DFT results

Q: What does r2SCAN+rVV10 give for SrSnBi₂ [P4/mmm]?
A: The perceptual lightness L* is 90, the CIELAB a* is -1, the CIELAB yellow-blue coordinate b* is 4 and the metric chroma C*ab is 4.

Q: What does DFT-r2SCAN give for NbVSn [I4mm]?
A: The perceptual lightness L* is 79, the CIELAB a* is -1, the CIELAB yellow-blue coordinate b* is 2 and the metric chroma C*ab is 2.

Q: What does DFT-r2SCAN give for TiNb₂In [P4/mmm]?
A: The perceptual lightness L* is 80, the CIELAB a* is -1, the CIELAB yellow-blue coordinate b* is 1 and the metric chroma C*ab is 1.

Q: What does DFT-r2SCAN give for hR6-CaSi₂?
A: The perceptual lightness L* is 71, the CIELAB a* is -2, the CIELAB yellow-blue coordinate b* is -3 and the metric chroma C*ab is 4.

Task: estimate the DFT-r2SCAN result for Sn₃P₄ [C2/m].
Answer: perceptual lightness L* 77, CIELAB a* -1, CIELAB yellow-blue coordinate b* 1 and metric chroma C*ab 1

Q: What does DFT-r2SCAN give for Ca₂MgZn₂ [Immm]?
A: The perceptual lightness L* is 90, the CIELAB a* is -3, the CIELAB yellow-blue coordinate b* is 10 and the metric chroma C*ab is 10.

Q: What does DFT-r2SCAN give for ZrNiAs [P-6m2]?
A: The perceptual lightness L* is 73, the CIELAB a* is -1, the CIELAB yellow-blue coordinate b* is 2 and the metric chroma C*ab is 2.

Task: estimate the DFT-r2SCAN result for Li4Nd3Ge4 [Immm].
Answer: perceptual lightness L* 72, CIELAB a* 2, CIELAB yellow-blue coordinate b* 0.00 and metric chroma C*ab 2

Task: estimate the r2SCAN+rVV10 result for KAg₃Br₆ [Cmmm].
Answer: perceptual lightness L* 44, CIELAB a* 7, CIELAB yellow-blue coordinate b* 18 and metric chroma C*ab 20

Task: estimate the DFT-r2SCAN result for Ca2Rh3AuSn4 [P-4m2].
Answer: perceptual lightness L* 78, CIELAB a* 1, CIELAB yellow-blue coordinate b* 10 and metric chroma C*ab 10

Q: What does DFT-r2SCAN give for MgRh₄Zn₂Ga [P4/mmm]?
A: The perceptual lightness L* is 75, the CIELAB a* is -1, the CIELAB yellow-blue coordinate b* is -2 and the metric chroma C*ab is 2.

Task: estimate the DFT-r2SCAN result for Ca₂PdAs [P2₁/m].
Answer: perceptual lightness L* 72, CIELAB a* -5, CIELAB yellow-blue coordinate b* 4 and metric chroma C*ab 6

Task: estimate the DFT-r2SCAN result for YNi₂Al₅ [Immm].
Answer: perceptual lightness L* 81, CIELAB a* -3, CIELAB yellow-blue coordinate b* 0.00 and metric chroma C*ab 3

Q: What does DFT-r2SCAN give for YCoRuP₂ [I-4m2]?
A: The perceptual lightness L* is 75, the CIELAB a* is -3, the CIELAB yellow-blue coordinate b* is 4 and the metric chroma C*ab is 4.

Task: estimate the DFT-r2SCAN result for FeAl2 [Fd-3m].
Answer: perceptual lightness L* 77, CIELAB a* 0.00, CIELAB yellow-blue coordinate b* 6 and metric chroma C*ab 6

Q: What does DFT-r2SCAN give for TiTaMn [Imma]?
A: The perceptual lightness L* is 81, the CIELAB a* is 0.00, the CIELAB yellow-blue coordinate b* is 4 and the metric chroma C*ab is 4.

Task: estimate the r2SCAN+rVV10 result for La4Br5Cl [C2/m].
Answer: perceptual lightness L* 66, CIELAB a* 3, CIELAB yellow-blue coordinate b* 17 and metric chroma C*ab 18

Q: What does r2SCAN+rVV10 give for BaPdAl [P4/nmm]?
A: The perceptual lightness L* is 84, the CIELAB a* is 0.00, the CIELAB yellow-blue coordinate b* is 9 and the metric chroma C*ab is 9.

Task: estimate the DFT-r2SCAN result for ScZrPdAu [F-43m].
Answer: perceptual lightness L* 70, CIELAB a* 11, CIELAB yellow-blue coordinate b* 18 and metric chroma C*ab 21

Task: estimate the DFT-r2SCAN result for Y₁₀Ge₃As₃ [P-62m].
Answer: perceptual lightness L* 71, CIELAB a* 3, CIELAB yellow-blue coordinate b* 2 and metric chroma C*ab 4

Task: estimate the DFT-r2SCAN result for Y₂RhIrZn [Imm2].
Answer: perceptual lightness L* 73, CIELAB a* 3, CIELAB yellow-blue coordinate b* 0.00 and metric chroma C*ab 3

Q: What does r2SCAN+rVV10 give for NiRhTe₄ [C2/m]?
A: The perceptual lightness L* is 81, the CIELAB a* is 1, the CIELAB yellow-blue coordinate b* is 2 and the metric chroma C*ab is 2.

Q: What does DFT-r2SCAN give for YScRhCu [F-43m]?
A: The perceptual lightness L* is 71, the CIELAB a* is -1, the CIELAB yellow-blue coordinate b* is 8 and the metric chroma C*ab is 8.

Q: What does DFT-r2SCAN give for LaTa₂Ni₉ [R-3m]?
A: The perceptual lightness L* is 85, the CIELAB a* is -2, the CIELAB yellow-blue coordinate b* is 5 and the metric chroma C*ab is 5.